DFT results

crystal	system	theory	remark	result
bare α-Al2O3(0001)	surface Al atom (bonded to 3 O, and to N of the adsorbate; 0.6 Å above the adsorbate-free surface's top heavy atom) beside the adsorbed product of the step NH3 → NH2* + H* (NH3 dissociates at a bond to H), coverage 0.73 per nm²	r2SCAN ΔSCF on r2SCAN+rVV10 geometries	its calibration, in a metal, may not carry over; the product may have lower forms	Al 2p3/2 core-level binding energy (CLBE, from the surface's pre-adsorption vacuum level, aligned to one measured peak) 78.08 eV
bare AlN(10-10) surface	surface Al atom (bonded to 3 N, and to Cl of the adsorbate; level with the adsorbate-free surface's top heavy atom; one of 2 alike) beside the adsorbed product of the step Si2Cl6 → SiCl3* + SiCl3* (SiCl3 = trichlorosilyl), surface coverage 1.08 nm⁻²	r2SCAN ΔSCF on r2SCAN+rVV10 geometries	its lab check passed, but had no case like this; its calibration, in a metal, may not carry over; the product may have lower forms	Al 2p3/2 core-level binding energy (CLBE, from the surface's pre-adsorption vacuum level, aligned to one measured peak) 78.00 eV
uncovered (111) face of aluminum	surface Al atom (bonded to 9 Al, and to F of the adsorbate; 0.2 Å above the adsorbate-free surface's top heavy atom) beside reacted hexafluorobutadiene (split into 2 × F (on Al) and C4F4 (on Al)), surface coverage 0.91 nm⁻²	r2SCAN ΔSCF on r2SCAN+rVV10 geometries	its lab check passed, but had no case like this; other products may be lower	Al 2p3/2 core-level binding energy relative to EF (calibrated against one experimental peak) 72.84 eV; ΔEB(Al 2p3/2) relative to the substrate line 0.19 eV; ΔBE_initial(Al 2p3/2) vs. substrate peak -0.07 eV; Al 2p3/2 core-level shift from the substrate line (final-state part only) 0.26 eV